Simulation summary

SevenNet-l3i5 (machine-learned potential) gives a neutral O interstitial in In3AlN4 in Amm2 (32-atom cell, from the pure elements) a formation energy of -0.61 eV.